Calculated properties

Q: What does r2SCAN+rVV10 give for the ligand transfer F* + Al(CH3)3 → CH3* + AlF(CH3)2, which hands CH3 to a top Mg atom (originally bonded to 5 F; already with 1 CH3 in place of as many F) on (110)-oriented MgF2 surface (simulation cell with a 1.58 nm² cross-section parallel to the surface) (remark: not checked against measurements; the product has a lower form)?
A: The energy change of reaction, separated reactants to products after desorption is 2.04 eV.

Task: estimate the rev-vdW-DF2 result for the reaction CpH* → (Cp)* + H* on Ni-terminated δ-Ni2Si(100) (axes b < a < c) precovered with 15.3 Si per nm² (1.05 nm² of surface per periodic cell) (remark: not checked against measurements; the surface itself rearranges).
Answer: ΔE of reaction with adsorbates at infinite separation 0.20 eV

Q: What does rev-vdW-DF2 give for the reaction Al(C2H5)3Cl* + ZrCpCl2* → Zr(C2H5)CpCl2* + Al(C2H5)2Cl* on Al-terminated D023-ZrAl3(110) (remark: this method puts whole depositions too far uphill; a bond is so stretched that an adsorbate may be little more than its pieces)?
A: The ΔE of reaction with adsorbates at infinite separation is -0.12 eV.

Task: estimate the optB88-vdW//rev-vdW-DF2 result for the RuCl2(CO)3* + AlH2* → RuCl(CO)3* + AlH2Cl* step on the (110) surface of RuAl with mixed Al/Ru termination (remark: this method puts whole depositions too far uphill).
Answer: ΔE of reaction with adsorbates at infinite separation -1.46 eV

Task: estimate the RPBE//rev-vdW-DF2 result for splitting of Co(PF3)4* into Co(PF3)3* + PF3* on the mixed cobalt/silicon-terminated CoSi2(110) surface (remark: this method puts whole depositions too far uphill).
Answer: ΔE of reaction with adsorbates at infinite separation -2.54 eV

Task: estimate the RPBE//r2SCAN+rVV10 result for the etch step (*O)(*Si)(*SiCl)SiCl + Cl2(g) → (*O)(*SiCl)SiCl2 + *SiCl (Cl2 breaking the Si-Si back bond; O inserted in one of its back bonds) on Cl-terminated Si(100)-(2×1) (one Cl per dimer atom) (computational cell spanning 1.18 nm² in the surface plane) (remark: not checked against measurements).
Answer: energy of the product state with respect to the non-interacting reactants -0.98 eV

Task: estimate the RPBE//r2SCAN+rVV10 result for the etch step (*N)2(*NH)SiCl + HF(g) + H2O(g) → (*N)2SiClF + *NH2 + H2O(g) (HF breaking the Si-N back bond (to *NH), with H2O as the proton's relay) on β-Si3N4(0001) with 6.0 × 10¹⁴ Cl/cm² and 6.0 × 10¹⁴ NH/cm² (computational cell spanning 1.50 nm² in the surface plane) (remark: not checked against measurements; the path runs on past a lower adduct).
Answer: ΣE(isolated products) − ΣE(isolated reactants) 1.77 eV, ΔE (separated reactants → adsorbed products) 1.77 eV and desorption energy E_des of the volatile product 0.00 eV

Task: estimate the r2SCAN+rVV10//rev-vdW-DF2 result for adsorbed Co(Me-amd) → adsorbed Co + adsorbed Me-amd on an Co(0001) slab (Me-amd: N,N'-dimethylacetamidinate) (remark: this method puts whole depositions too far uphill).
Answer: ΔE of reaction with adsorbates at infinite separation -0.04 eV

Q: What does rev-vdW-DF2 give for the reaction IrO(Cp)* → IrO* + (Cp)* on Ir(100) (remark: this method puts whole depositions too far uphill; an adsorbate's ring lies on the surface, and has nearly left its metal)?
A: The ΔE of reaction with adsorbates at infinite separation is -1.33 eV.

Task: estimate the RPBE//rev-vdW-DF2 result for RhCl2* dissociation to RhCl* and Cl* on the Al/Rh-terminated RhAl(110) surface at a preadsorbed Al(CH3) coverage of 6.9 nm⁻² (1.01 nm² of surface per periodic cell) (remark: this method puts whole depositions too far uphill; an adsorbed state may be short-lived; only a state on top of the layer, and a chemisorbed one may have been missed; the layer rearranges into a higher form than its reference, and a lower one may exist).
Answer: ΔE of reaction with adsorbates at infinite separation -3.84 eV

Task: estimate the r2SCAN+rVV10//rev-vdW-DF2 result for the surface reaction Hf(NH)F4(ads) → Hf(HF)NF3(ads) on HfN(100) with Hf/N termination (remark: this method puts whole depositions too far uphill).
Answer: ΔE of reaction with adsorbates at infinite separation 2.80 eV

Task: estimate the r2SCAN on r2SCAN+rVV10 geometries result for the reaction Zn-O + H2S → Zn-SH + H-O of one molecule with one Zn-O bond in a-InGaZnO4 (min. found across such bonds) (remark: the same calculation in r2SCAN+rVV10 missed its lab check on reaction energies; a learned potential made the glass; the search is unsure in glasses with a metal; the attacked bond doesn't fully break).
Answer: reaction energy relative to the gas-phase molecule and the pristine glass (negative = exothermic) 0.16 eV

Task: estimate the r2SCAN on r2SCAN+rVV10 geometries result for the reaction Si-O + NH3 → Si-NH2 + H-O of one molecule with one Si-O bond in Si44O66 model of amorphous SiOₓ with x = 1.5 (min. found across such bonds) (remark: the same calculation in r2SCAN+rVV10 missed its lab check on reaction energies; the glass is a bond-switching model).
Answer: reaction energy relative to the gas-phase molecule and the pristine glass (negative = exothermic) 0.21 eV

Q: What does r2SCAN+rVV10//rev-vdW-DF2 give for the elementary step SiClOCH(CH3)2* → SiOCH(CH3)2* + Cl* at the Si/Ti-terminated (0001) surface of Ti5Si3 (remark: not checked against measurements; run without spin, with rev-vdW-DF2's change with spin added; the program warned about an electronic state)?
A: The ΔE of reaction with adsorbates at infinite separation is -0.82 eV.

Q: What does RPBE//rev-vdW-DF2 give for the reaction HfI4* + Si* → HfI3* + SiI* on Si-terminated HfSi(210) (axes b < c < a) (remark: this method puts whole depositions too far uphill)?
A: The ΔE of reaction with adsorbates at infinite separation is 0.25 eV.

Task: estimate the rev-vdW-DF2 result for the conversion of adsorbed CH2CHCH2 and adsorbed oxygen into adsorbed CH2CHCH and adsorbed OH on Rh(100) (remark: not checked against measurements).
Answer: ΔE of reaction with adsorbates at infinite separation -0.16 eV